an O vacancy with added H near the interface of orthorhombic Hf0.5Zr0.5O2(100) on amorphous SiO2, 0.3 Å into the orthorhombic Hf0.5Zr0.5O2 from interface 1; hybrid DFT (HSE06) (remark: one site in one model; includes a wider rearrangement of the stack; this method missed its lab check); transition level above valence band of orthorhombic Hf0.5Zr0.5O2 (+1/-1) 4.27 eV